Relaxed structures from a DFT study of these cases:
- an O vacancy with added N near the interface of Al2O3 on In0.5Ga0.5As(110)
- an O vacancy near the interface of Al2O3 on In0.5Ga0.5As(110)

They can include metastable forms and reference structures, such as a clean host or a free molecule. Learned potentials proposed many of the starting structures, and made any amorphous part.

A periodic cell (Al60As54Ga30H4In24NO89, net moment 1 μB), relaxed in HSE06:
262
Lattice="11.849 0 0 0 12.4576 0 0.4713 -0.3127 30.4117" pbc="T T T"
As 1.574 4.036 0.195
As 1.566 8.138 0.24
As 7.358 8.225 0.175
As 7.828 4.093 0.401
As 1.531 12.308 0.377
Ga 3.031 6.093 0.519
Ga 9.094 1.868 0.606
Ga 8.903 6.419 0.647
Ga 8.931 10.022 0.703
As 7.735 12.257 0.828
Ga 2.632 1.972 0.92
Ga 2.663 10.202 0.901
H 8.526 12.273 2.122
In 0.161 4.057 2.401
In 6.081 4.077 2.454
In 0.216 8.144 2.48
In 6.035 8.132 2.455
As 4.402 2.038 2.622
As 4.408 6.083 2.591
As 10.386 6.128 2.59
As 4.379 10.17 2.645
In 0.101 12.272 2.56
As 10.436 1.956 2.654
As 10.388 10.163 2.669
In 5.796 12.326 2.685
As 1.634 4.036 4.61
As 7.583 4.016 4.616
Ga 8.96 6.098 4.649
As 1.688 8.135 4.649
As 7.553 8.148 4.611
Ga 8.929 1.933 4.665
Ga 3.011 1.972 4.707
Ga 3.079 6.068 4.674
Ga 3.021 10.224 4.724
Ga 8.915 10.221 4.666
As 1.673 12.315 4.664
As 7.528 12.313 4.68
In 5.991 4.001 6.716
In 11.883 4.003 6.691
As 10.291 6.078 6.739
In 5.973 8.138 6.712
In 11.885 8.152 6.681
As 10.291 10.236 6.717
In 11.889 12.315 6.709
As 4.369 1.942 6.781
As 10.285 1.924 6.755
As 4.383 6.062 6.765
As 4.394 10.228 6.769
In 5.966 12.324 6.786
Ga 2.961 1.939 8.837
As 1.579 4 8.815
As 7.557 3.992 8.823
Ga 2.968 6.068 8.803
Ga 8.92 6.074 8.819
As 1.601 8.15 8.781
As 7.551 8.145 8.806
Ga 2.978 10.223 8.801
Ga 8.914 10.229 8.776
As 1.611 12.306 8.799
Ga 8.924 1.922 8.856
As 7.55 12.311 8.864
As 4.371 10.217 10.84
As 10.244 10.226 10.844
As 4.316 1.931 10.921
In 5.942 3.976 10.893
In 11.852 3.986 10.923
As 4.349 6.048 10.853
As 10.254 6.061 10.918
In 5.935 8.125 10.879
In 11.852 8.145 10.861
In 5.915 12.329 10.921
In 11.854 12.3 10.865
As 10.247 1.912 10.982
Ga 8.762 10.246 12.83
Ga 3.013 6.058 12.927
As 1.635 8.127 12.903
Ga 3.036 10.185 12.906
As 1.668 12.271 12.898
Ga 2.976 1.93 13.022
As 1.608 3.998 13.006
As 7.458 3.974 13.037
Ga 8.831 6.049 12.969
As 7.467 8.121 12.998
As 7.406 -0.133 13.07
Ga 8.829 1.9 13.069
As 10.167 10.217 14.777
In 11.772 12.262 14.807
In 11.761 8.176 14.867
As 4.289 6.04 15.044
As 10.217 6.065 15.008
As 4.378 10.182 14.983
As 10.312 1.913 15.139
In 11.85 4.035 15.076
As 4.248 1.938 15.201
In 5.913 3.967 15.188
In 5.936 8.09 15.158
In 5.909 -0.138 15.302
Ga 2.546 6.395 16.777
Ga 2.736 9.953 16.779
As 1.574 12.196 16.884
Ga 9.044 10.006 16.957
Ga 2.615 2.072 17.092
As 7.827 3.756 17.074
Ga 8.879 5.997 17.104
As 1.039 8.227 17.127
As 7.777 12.201 17.19
As 7.502 8.048 17.301
As 1.26 4.212 17.373
Ga 9.5 1.609 17.517
H 3.549 9.86 18.134
N 10.483 9.929 18.131
H 6.942 3.935 18.291
O 3.508 6.707 18.354
Al 11.545 11.349 18.355
O 10.656 0.378 18.672
O 3.345 1.576 18.819
O 9.864 5.64 18.949
O 10.428 2.78 19.011
Al 11.139 4.391 19.098
O 4.734 4.33 19.206
Al 2.265 0.166 19.301
O 5.717 12.223 19.299
Al 3.924 8.002 19.48
O 5.243 9.136 19.459
Al 3.391 5.479 19.681
Al 10.202 9.167 19.703
O 0.88 11.225 19.688
Al 7.049 8.695 19.755
Al 11.194 1.462 19.942
Al 4.037 2.798 19.934
O 8.837 8.064 19.944
Al 5.171 10.809 20.128
O 6 2.501 20.237
O 7.281 10.365 20.18
O 3.331 11.442 20.242
O 1.134 1.308 20.263
O 2.616 3.9 20.293
Al 6.147 4.255 20.275
Al 8.929 6.354 20.312
O 2.48 8.643 20.343
O 1.708 6.111 20.401
Al 6.364 0.816 20.455
O 7.294 5.626 20.476
O 4.462 6.7 20.566
Al 2.045 10.306 20.578
O 11.514 8.553 20.764
O 11.567 4.391 20.85
O 10.035 10.575 20.879
O 8.074 0.533 21.003
Al 1.153 7.615 21.014
Al 8.424 11.218 21.133
Al 1.518 4.648 21.473
O 6.74 8.053 21.471
O 10.573 1.251 21.609
O 3.728 2.134 21.637
Al 5.884 6.48 21.596
Al 2.014 1.877 21.707
O 5.42 4.632 21.85
O 5.511 0.469 21.95
O 9.834 6.186 21.894
Al 11.281 10.035 22.026
O 5.131 10.338 21.954
Al 10.435 4.5 22.212
O 1.279 10.063 22.167
Al 8.727 1.601 22.269
O 1.197 3.156 22.517
O 9.08 3.393 22.514
Al 6.571 9.444 22.568
O 0.689 7.135 22.742
O 7.906 10.643 22.711
Al 5.135 2.048 22.835
O 2.593 5.31 22.845
O 1.545 0.554 22.869
Al 11.569 0.554 22.914
Al 10.752 7.299 23.028
Al 4.862 11.714 23.047
O 6.954 2.253 23.116
O 5.204 6.615 23.207
Al 4.354 5.03 23.301
O 10.577 9.006 23.286
O 11.128 11.391 23.301
O 11.358 4.591 23.689
Al 2.017 9.724 23.72
O 9.012 0.615 23.777
Al 7.839 3.547 23.916
O 2.929 8.232 23.858
Al 2.049 6.615 23.961
O 4.287 0.789 24.076
O 4.577 3.419 24.052
O 3.259 10.981 24.083
O 11.401 1.698 24.247
Al 0.675 3.118 24.234
O 6.142 8.801 24.169
O 6.177 11.643 24.2
Al 7.943 11.642 24.274
Al 2.498 0.609 24.383
Al 4.575 7.701 24.404
O 7.097 4.875 24.618
O 10.226 6.801 24.636
Al 10.781 10.213 24.649
O 2.23 2.293 24.89
O 3.639 6.073 24.943
O 0.788 9.856 24.956
Al 9.853 1.542 25.051
O 8.958 10.432 25.074
O 8.935 3.026 25.26
Al 11.346 5.43 25.269
Al 5.695 0.284 25.509
Al 3.825 2.827 25.531
O 0.993 6.475 25.451
O 12.194 3.889 25.818
O 7.476 0.259 25.92
Al 6.597 8.561 25.872
Al 3.289 10.984 25.907
O 2.198 -0.099 25.998
O 7.593 7.084 26.061
Al 9.346 7.082 26.148
O 4.872 8.212 26.139
Al 6.937 5.378 26.249
O 4.974 1.711 26.373
O 4.875 11.38 26.4
O 10.843 10.314 26.466
Al 3.855 5.635 26.648
O 3.085 3.999 26.722
O 10.276 5.694 26.747
O 10.146 1.451 26.76
Al 0.711 9.948 26.811
Al 9.034 10.11 26.841
O 2.566 9.705 26.851
O 5.455 5.442 27.038
O 7.158 9.836 26.962
Al 9.016 3.077 27.069
Al 1.404 3.693 27.216
Al 1.259 6.834 27.199
O 9.493 8.383 27.323
O 7.8 4.346 27.44
O 2.978 6.966 27.491
Al 3.799 8.565 27.533
Al 7.876 0.32 27.642
O 12.215 8.287 27.632
Al 1.825 0.38 27.745
O 0.982 2.006 27.758
Al 5.779 10.69 27.793
O 0.581 11.521 27.931
O 0.804 5.265 27.961
O 9.092 11.52 27.971
O 8.038 1.987 28.112
Al 4.951 1.245 28.166
Al 11.118 1.876 28.168
O 6.26 -0.125 28.331
O 10.421 3.513 28.25
Al 10.905 5.21 28.329
O 3.387 0.601 28.39
Al 10.715 8.256 28.643
O 4.768 9.538 28.564
Al 10.773 11.501 28.726
Al 7.009 3.339 28.777
O 5.483 2.632 29.003
O 10.713 0.739 29.433
O 10.546 6.59 29.354
O 10.603 9.842 29.474
H 4.562 5.79 29.767

A periodic cell (Al60As54Ga30H4In24NO89, charge -1), relaxed in HSE06:
262
Lattice="11.849 0 0 0 12.4576 0 0.4713 -0.3127 30.4117" pbc="T T T"
As 1.615 4.07 0.182
As 1.608 8.173 0.22
As 7.377 8.228 0.176
As 7.841 4.094 0.406
As 1.589 12.353 0.359
Ga 3.071 6.126 0.505
Ga 9.109 1.865 0.615
Ga 8.919 6.421 0.649
Ga 8.957 10.015 0.701
As 7.761 12.253 0.832
Ga 2.701 2.017 0.895
Ga 2.708 10.236 0.88
H 8.559 12.268 2.122
In 0.208 4.074 2.392
In 6.115 4.1 2.47
In 0.259 8.164 2.464
In 6.067 8.154 2.462
In 0.15 12.296 2.541
As 10.477 1.975 2.641
As 4.444 2.06 2.62
As 4.441 6.106 2.582
As 10.426 6.145 2.574
As 4.412 10.195 2.639
As 10.432 10.184 2.651
In 5.834 12.346 2.691
As 7.632 4.039 4.615
As 1.675 4.057 4.602
Ga 9.008 6.122 4.643
As 1.726 8.156 4.637
As 7.6 8.174 4.604
Ga 3.053 1.993 4.705
Ga 8.977 1.953 4.656
Ga 3.119 6.09 4.665
Ga 3.062 10.244 4.724
Ga 8.964 10.246 4.657
As 1.715 12.335 4.654
As 7.571 12.336 4.678
As 10.336 1.945 6.734
In 6.038 4.024 6.719
In 11.931 4.026 6.689
As 4.432 6.087 6.747
As 10.339 6.102 6.728
In 6.023 8.164 6.713
In 11.933 8.176 6.679
As 10.34 10.261 6.703
In 11.941 12.336 6.71
As 4.415 1.964 6.774
As 4.438 10.25 6.769
In 6.012 12.345 6.792
Ga 8.98 1.944 8.836
Ga 3.012 1.963 8.839
As 1.631 4.026 8.806
As 7.609 4.015 8.816
Ga 3.021 6.093 8.789
Ga 8.975 6.098 8.817
As 1.652 8.174 8.773
As 7.608 8.173 8.798
Ga 3.032 10.246 8.817
Ga 8.968 10.259 8.769
As 1.663 12.328 8.8
As 7.598 12.336 8.861
As 4.414 6.081 10.821
As 10.298 10.254 10.83
In 5.973 -0.104 10.938
As 10.302 1.937 10.941
As 4.369 1.954 10.915
In 5.995 3.997 10.894
In 11.907 4.01 10.924
As 10.306 6.089 10.911
In 5.998 8.157 10.881
In 11.908 8.176 10.862
As 4.427 10.242 10.855
In 11.914 12.325 10.879
Ga 8.82 10.289 12.825
Ga 3.067 6.097 12.884
As 1.696 8.171 12.898
As 1.743 12.297 12.903
Ga 8.896 1.919 13.033
Ga 3.051 1.955 13.042
As 1.688 4.035 12.982
As 7.494 3.986 13.035
Ga 8.859 6.062 12.958
As 7.518 8.157 13
Ga 3.116 10.225 12.953
As 7.458 -0.106 13.075
In 11.756 8.197 14.812
As 10.2 10.245 14.78
In 11.825 12.264 14.793
As 10.42 1.951 15.016
As 4.336 6.09 14.995
As 10.262 6.072 14.975
In 11.929 4.055 15.057
As 4.439 10.275 15.059
As 4.337 1.918 15.208
In 5.935 4.006 15.207
In 5.961 8.153 15.159
In 6.131 -0.084 15.441
Ga 2.523 6.345 16.666
Ga 2.705 9.922 16.781
As 7.909 3.825 16.988
Ga 9.024 10.263 16.964
As 1.557 12.184 16.957
Ga 2.677 2.024 17.079
Ga 8.897 6.076 17.059
As 1.021 8.178 17.078
As 1.363 4.195 17.344
As 7.549 8.16 17.273
Ga 9.611 1.625 17.377
As 7.796 -0.087 17.476
N 10.465 10.018 18.138
H 3.415 9.627 18.212
H 7.14 3.892 18.293
O 3.511 6.668 18.273
O 10.612 2.875 18.534
Al 11.464 11.458 18.489
O 10.655 0.494 18.84
O 3.343 1.561 18.861
O 9.918 5.708 18.924
O 5.021 4.157 19.091
Al 11.198 4.479 19.123
Al 2.229 0.127 19.36
Al 3.836 5.382 19.402
Al 3.837 7.99 19.416
O 5.526 12.214 19.438
O 5.172 9.102 19.505
Al 7.004 8.69 19.718
Al 10.149 9.186 19.66
O 0.828 11.203 19.76
Al 11.196 1.807 19.918
Al 4.111 2.748 19.939
O 8.806 8.066 19.939
O 2.846 4.144 20.211
O 7.199 10.346 20.213
Al 5.059 10.758 20.191
O 1.138 1.38 20.259
Al 6.302 4.16 20.34
Al 8.963 6.354 20.273
O 2.321 8.402 20.343
O 3.236 11.292 20.272
O 6.055 2.441 20.434
O 0.763 5.758 20.432
O 4.536 6.649 20.438
Al 6.331 0.732 20.539
O 7.354 5.586 20.484
Al 1.94 10.14 20.552
O 11.424 8.532 20.748
O 10.994 3.666 20.764
O 9.994 10.548 20.893
Al 0.91 7.413 20.95
O 8.04 0.467 21.082
Al 8.384 11.155 21.134
O 6.732 8.03 21.445
Al 1.711 4.663 21.453
O 10.629 1.179 21.597
O 3.644 2.159 21.607
Al 5.915 6.458 21.556
Al 1.952 1.837 21.738
O 5.462 4.629 21.843
O 9.828 6.064 21.862
O 5.445 0.489 22.038
Al 11.235 9.967 22.025
O 5.089 10.318 22.012
Al 8.977 1.435 22.192
Al 10.207 4.306 22.2
O 1.232 10.012 22.175
O 1.236 3.245 22.473
Al 6.547 9.411 22.545
O 8.77 3.185 22.581
O 2.653 5.49 22.7
O 7.888 10.583 22.719
O 0.629 7.119 22.755
O 1.491 0.546 22.89
Al 11.546 0.463 22.928
Al 4.941 2.014 22.916
Al 10.69 7.222 23.015
Al 4.817 11.69 23.119
O 5.199 6.652 23.15
Al 4.357 5.085 23.276
O 10.516 8.934 23.283
O 11.092 11.318 23.314
O 8.994 0.56 23.748
O 11.187 4.454 23.657
Al 1.992 9.726 23.725
O 6.489 2.004 23.929
Al 2.017 6.662 23.924
O 2.915 8.246 23.855
O 4.343 3.469 23.979
O 4.144 0.796 24.076
Al 7.643 3.317 24.1
O 3.227 10.976 24.101
O 11.326 1.645 24.227
Al 0.577 3.085 24.198
O 6.139 8.794 24.162
O 6.181 11.693 24.215
Al 7.931 11.578 24.26
Al 2.41 0.595 24.425
Al 4.566 7.72 24.373
O 7.007 4.781 24.644
O 10.157 6.73 24.615
Al 10.754 10.137 24.653
O 2.122 2.281 24.899
O 3.622 6.074 24.891
O 0.745 9.796 24.947
Al 9.782 1.45 25.097
O 8.944 10.381 25.073
Al 11.272 5.373 25.225
Al 5.893 0.664 25.261
O 8.906 2.961 25.317
O 0.945 6.425 25.396
Al 3.735 2.85 25.506
O 12.133 3.867 25.785
O 7.601 0.314 25.908
Al 6.584 8.546 25.866
Al 3.344 11.051 25.928
O 2.132 -0.121 26.015
O 7.56 7.047 26.051
Al 9.309 7.045 26.143
O 4.858 8.195 26.114
O 4.965 1.818 26.333
Al 6.892 5.342 26.263
O 4.913 11.517 26.358
O 10.831 10.31 26.47
Al 3.824 5.652 26.608
O 3.026 4.03 26.684
O 10.241 5.659 26.738
O 10.172 1.416 26.788
O 2.569 9.741 26.816
Al 0.714 9.959 26.794
Al 9.02 10.092 26.843
O 7.153 9.828 26.936
O 5.411 5.451 27.047
Al 9.018 3.063 27.108
Al 1.226 6.82 27.139
Al 1.359 3.688 27.176
O 9.482 8.357 27.302
O 2.941 6.985 27.432
O 7.771 4.32 27.454
Al 3.781 8.586 27.495
O 12.21 8.278 27.598
Al 7.894 0.312 27.652
Al 5.765 10.746 27.701
Al 1.81 0.37 27.765
O 0.978 2.01 27.768
O 0.781 5.26 27.924
O 0.572 11.506 27.948
O 9.087 11.493 27.984
Al 4.959 1.223 28.084
Al 11.122 1.861 28.191
O 8.064 1.971 28.157
O 6.285 -0.114 28.324
O 3.39 0.601 28.344
O 10.426 3.503 28.265
Al 10.894 5.205 28.319
O 4.766 9.578 28.49
Al 10.716 8.248 28.616
Al 10.766 11.485 28.724
Al 6.999 3.306 28.801
O 5.476 2.587 28.988
O 10.55 6.589 29.338
O 10.722 0.72 29.451
O 10.608 9.822 29.464
H 4.603 5.823 29.754

A periodic cell (Al60As54Ga30H4In24NO89, charge +3), relaxed in HSE06:
262
Lattice="11.849 0 0 0 12.4576 0 0.4713 -0.3127 30.4117" pbc="T T T"
As 1.631 4.09 0.18
As 7.356 8.261 0.188
As 1.638 8.182 0.264
As 1.617 12.384 0.349
As 7.822 4.144 0.437
Ga 3.098 6.118 0.516
Ga 9.084 1.909 0.636
Ga 8.905 6.462 0.663
Ga 8.942 10.036 0.716
As 7.753 12.28 0.845
Ga 2.727 2.046 0.9
Ga 2.714 10.26 0.891
H 8.571 12.297 2.124
In 0.205 4.09 2.381
In 6.123 4.118 2.491
In 0.263 8.178 2.487
In 6.064 8.164 2.467
In 0.153 12.316 2.521
As 4.458 2.074 2.642
As 4.439 6.121 2.61
As 10.43 6.166 2.583
As 10.477 1.994 2.656
As 4.412 10.209 2.671
As 10.438 10.205 2.66
In 5.841 12.352 2.698
As 1.679 4.05 4.598
As 7.647 4.037 4.633
Ga 9.024 6.114 4.646
As 7.614 8.171 4.608
Ga 8.989 1.943 4.668
Ga 3.058 1.984 4.704
Ga 3.114 6.08 4.677
As 1.727 8.154 4.68
Ga 3.059 10.237 4.74
Ga 8.98 10.238 4.663
As 1.717 12.334 4.653
As 7.586 12.328 4.697
In 6.054 4.003 6.718
In 11.942 4.001 6.678
As 10.357 6.084 6.745
In 6.039 8.138 6.698
In 11.952 8.153 6.727
As 10.359 10.239 6.721
In 0.108 12.312 6.707
As 4.436 1.944 6.775
As 10.349 1.923 6.757
As 4.445 6.068 6.756
As 4.45 10.225 6.793
In 6.019 12.316 6.79
Ga 3.038 1.919 8.82
Ga 8.99 1.897 8.839
As 1.657 3.98 8.794
As 7.634 3.978 8.823
Ga 3.037 6.05 8.782
Ga 8.998 6.056 8.817
As 1.671 8.13 8.847
As 7.628 8.129 8.795
Ga 3.047 10.196 8.828
Ga 8.993 10.204 8.767
As 1.695 12.286 8.8
As 7.626 12.281 8.872
As 4.437 6.024 10.825
As 10.353 10.184 10.834
As 4.42 1.892 10.899
In 6.027 3.946 10.883
In 11.929 3.945 10.886
As 10.346 6.034 10.926
In 6.024 8.095 10.854
As 4.435 10.167 10.894
In 5.983 12.27 10.913
In 11.958 12.257 10.869
As 10.344 1.859 10.95
In 11.954 8.101 10.954
Ga 8.864 10.187 12.786
As 1.732 3.909 12.946
Ga 3.077 5.979 12.853
As 1.767 12.217 12.923
Ga 3.107 1.849 12.988
Ga 8.931 1.838 13.005
As 7.613 3.936 12.993
Ga 8.968 6.023 12.984
As 7.562 8.087 12.976
Ga 3.11 10.128 12.965
As 1.715 8.056 13.068
As 7.513 12.249 13.058
As 10.308 10.153 14.719
In 11.888 12.2 14.841
As 4.585 5.96 14.851
In 12.006 3.925 15.011
As 10.367 5.955 15.043
As 4.448 1.842 15.149
As 10.423 1.843 15.051
In 6.143 3.801 15.132
In 6.041 8.129 15.117
In 11.851 8.1 15.079
As 4.296 10.095 15.147
In 6 12.157 15.285
Ga 3.027 5.709 16.6
Ga 9.131 9.994 16.851
Ga 2.447 10.094 16.892
As 1.531 -0.091 17.015
Ga 2.866 1.943 17.032
As 8.007 12.196 17.035
As 7.973 3.636 17.102
Ga 9.026 5.875 17.116
As 7.632 7.944 17.191
As 1.467 4.062 17.301
Ga 9.781 1.757 17.468
As 0.388 8.743 17.626
H 3.335 9.37 18.126
N 10.674 9.869 18.121
O 3.336 6.652 18.206
H 7.134 3.702 18.359
O 10.962 2.921 18.534
O 3.421 1.502 18.9
O 9.945 5.569 18.914
O 10.483 0.582 18.969
O 4.926 4.176 19.086
Al 11.091 11.416 19.115
Al 11.345 4.547 19.275
Al 3.83 8.054 19.288
Al 2.146 0.197 19.361
Al 3.751 5.414 19.433
O 5.26 9.167 19.457
O 8.154 9.999 19.547
Al 7.098 8.568 19.579
Al 9.845 9.159 19.691
O 0.845 11.297 19.818
O 8.806 7.768 19.884
Al 11.219 1.897 20.031
Al 4.012 2.782 19.985
O 6.332 11.702 19.959
O 3.273 11.294 20.146
O 2.756 4.179 20.232
O 1.143 1.441 20.299
Al 6.214 4.127 20.334
Al 8.968 6.133 20.296
O 4.549 6.72 20.305
O 2.299 8.403 20.297
Al 4.953 10.698 20.307
O 5.936 2.397 20.37
O 0.661 5.723 20.381
O 7.315 5.496 20.476
Al 1.942 10.144 20.535
O 11.31 8.591 20.7
O 10.139 10.819 20.675
Al 8.177 11.273 20.72
Al 6.346 0.775 20.754
O 10.914 3.654 20.824
Al 0.81 7.446 20.877
O 8.087 0.613 21.061
O 6.717 8.063 21.326
Al 1.65 4.678 21.523
Al 5.874 6.47 21.491
O 10.678 1.222 21.672
O 3.564 2.213 21.656
Al 1.882 1.861 21.836
O 5.359 4.653 21.795
O 9.805 6.003 21.894
O 5.255 0.468 22.038
Al 11.222 10.02 21.957
O 1.236 10.015 22.145
O 5.033 10.268 22.058
Al 9.024 1.477 22.234
Al 10.169 4.278 22.306
O 7.803 10.561 22.337
O 1.148 3.271 22.538
Al 6.497 9.33 22.525
O 8.729 3.199 22.625
O 2.638 5.521 22.693
O 0.586 7.1 22.678
O 1.428 0.564 22.968
Al 4.83 2.017 22.991
Al 10.654 7.224 23.004
Al 11.479 0.482 23.064
O 5.167 6.706 23.074
O 10.457 8.95 23.165
Al 4.777 11.663 23.217
Al 4.346 5.114 23.304
O 11.054 11.3 23.267
O 8.957 0.496 23.697
O 11.138 4.453 23.742
Al 1.988 9.726 23.719
O 2.898 8.24 23.818
O 6.45 2.004 23.875
Al 1.985 6.683 23.909
Al 7.982 11.443 23.927
O 4.293 3.485 23.999
O 4.094 0.777 24.119
Al 7.576 3.342 24.135
O 6.178 8.788 24.143
O 3.251 10.933 24.119
O 6.28 11.734 24.152
Al 0.468 3.058 24.317
O 11.182 1.627 24.358
Al 4.548 7.724 24.361
Al 2.362 0.64 24.488
O 6.883 4.796 24.649
O 10.162 6.788 24.627
Al 10.739 10.101 24.585
O 2.083 2.311 24.948
O 3.647 6.087 24.876
O 0.714 9.758 24.9
O 8.891 10.337 24.931
Al 9.497 1.336 25.231
Al 6 0.683 25.282
Al 11.263 5.411 25.274
O 8.816 2.975 25.352
O 0.941 6.46 25.386
Al 3.717 2.879 25.553
O 7.734 0.515 25.942
O 12.111 3.908 25.865
Al 6.582 8.563 25.868
O 2.084 -0.139 26.025
O 7.55 7.065 26.043
Al 3.357 11.091 25.954
O 4.843 8.251 26.073
Al 9.296 7.094 26.154
O 5.002 1.853 26.314
Al 6.859 5.372 26.282
O 4.965 11.56 26.276
O 10.792 10.374 26.359
Al 3.808 5.688 26.62
O 3.014 4.067 26.716
O 10.225 5.715 26.76
O 2.544 9.779 26.799
Al 0.673 10.009 26.76
Al 9.004 10.159 26.767
O 10.101 1.479 26.87
O 7.158 9.879 26.885
O 5.391 5.531 27.082
Al 1.208 6.881 27.141
Al 8.998 3.111 27.155
Al 1.349 3.732 27.251
O 9.467 8.431 27.28
O 2.926 7.038 27.411
O 7.739 4.364 27.476
Al 3.769 8.633 27.467
O 12.177 8.339 27.588
Al 7.937 0.397 27.712
Al 5.785 10.796 27.66
Al 1.775 0.382 27.788
O 0.961 2.034 27.808
O 0.514 11.525 27.949
O 0.773 5.332 27.952
O 9.092 11.522 27.965
Al 4.958 1.262 28.07
Al 11.1 1.914 28.235
O 6.298 -0.064 28.276
O 3.396 0.591 28.271
O 8.056 2.043 28.261
O 10.418 3.566 28.311
Al 10.883 5.265 28.345
O 4.766 9.641 28.432
Al 10.681 8.303 28.613
Al 6.958 3.364 28.837
Al 10.737 11.53 28.776
O 5.436 2.625 28.996
O 10.525 6.654 29.352
O 10.702 0.763 29.497
O 10.588 9.86 29.49
H 4.631 5.845 29.771
